Calculated properties

Crystal & Functional & Remark & Result \\
\hline
amorphous C58Si32B10 at 2.629 g/cm³ & r²SCAN+rVV10 & a learned potential made the glass & modulus of elasticity 264 GPa; average nearest-neighbor bond length 1.805 angstrom; energy of formation 0.360 eV per atom; p -5.7 GPa \\
amorphous Hf54Al35Ba11 oxide & r²SCAN+rVV10 & a learned potential made the glass & density 7.001 g cm⁻³; modulus of elasticity 118 GPa; mean cation coordination number 5.87; average nearest-neighbor bond length 2.132 angstrom; energy of formation -3.52 eV per atom \\
Te$_{0.56}$Ge$_{0.27}$Sb$_{0.17}$ glass & r²SCAN with HSE06's shift & a learned potential made the glass; this method failed a lab check: Tauc gap, between like materials & calculated optical band gap E$_g$ from the Tauc plot 0.532 eV \\
Sn$_{0.43}$In$_{0.29}$Ga$_{0.2}$Hf$_{0.08}$O$_{1.75}$ glass & r²SCAN with HSE06's shift & a learned potential made the glass & refractive index at 633 nm 2.047 \\
Si$_{0.52}$C$_{0.38}$O$_{0.1}$ glass (density 2.305 g/cm³) & r2SCAN & a learned potential made the glass & ε(0) 10.7 \\
amorphous Al84Sc11Ta5 oxide & r²SCAN+rVV10 & a learned potential made the glass & density 3.681 g cm⁻³; modulus of elasticity 151 GPa; mean cation coordination number 4.87; average nearest-neighbor bond length 1.865 angstrom; energy of formation -3.27 eV per atom \\
amorphous In72Si18Ga10 oxide & r2SCAN & a learned potential made the glass & ε(0) 12.8 \\
indium gallium oxide glass (Ga/(In+Ga) = 0.43) & r²SCAN+rVV10 & a learned potential made the glass & density 6.224 g cm⁻³; modulus of elasticity 114 GPa; mean cation coordination number 5.15; average nearest-neighbor bond length 2.054 angstrom; energy of formation -1.88 eV per atom \\
Si$_{0.53}$B$_{0.25}$Ti$_{0.22}$O$_{1.88}$ glass & r²SCAN with HSE06's shift & a learned potential made the glass & calculated optical band gap E$_g$ from the Tauc plot 4.91 eV; refractive index at 633 nm 1.628 \\
silicon lanthanum aluminum oxynitride glass (Si$_{0.7}$La$_{0.16}$Al$_{0.14}$O$_{0.426}$N$_{0.949}$) & r²SCAN+rVV10 & a learned potential made the glass & density 3.712 g cm⁻³; modulus of elasticity 160 GPa; mean cation coordination number 4.50; average nearest-neighbor bond length 1.966 angstrom; energy of formation -1.80 eV per atom \\
amorphous Si33Te49Se18 & r²SCAN+rVV10 & a learned potential made the glass & density 4.060 g cm⁻³; modulus of elasticity 14.8 GPa; mean coordination number 2.69; average nearest-neighbor bond length 2.477 angstrom; energy of formation -0.0895 eV per atom \\
amorphous Al42Hf42Ti16 oxide & r²SCAN+rVV10 & a learned potential made the glass & density 6.286 g cm⁻³; modulus of elasticity 141 GPa; mean cation coordination number 5.51; average nearest-neighbor bond length 1.971 angstrom; energy of formation -3.45 eV per atom \\
Si$_{0.58}$Ca$_{0.16}$Ti$_{0.15}$Al$_{0.11}$O$_{1.78}$ glass & r2SCAN & a learned potential made the glass & ε(0) 7.07 \\
amorphous Hf52Zr31Y17 oxide & r²SCAN with HSE06's shift & a learned potential made the glass & calculated optical band gap E$_g$ from the Tauc plot 5.25 eV; refractive index at 633 nm 2.118 \\
Si$_{0.52}$Y$_{0.39}$Al$_{0.09}$O$_{1.76}$ glass & r2SCAN & a learned potential made the glass & ε(0) 9.12 \\
Zn$_{0.5}$Sn$_{0.2}$Al$_{0.16}$W$_{0.14}$O$_{1.56}$ glass & r²SCAN+rVV10 & a learned potential made the glass & density 5.697 g cm⁻³; modulus of elasticity 94.9 GPa; mean cation coordination number 4.75; average nearest-neighbor bond length 1.953 angstrom; energy of formation -2.00 eV per atom \\